When the (0 1 0) surface plane of TaNbAsP (No. 44) (3.4 Å thick) is calculated with DFT-PBEsol, the VBM depth below vacuum is 4.92 eV.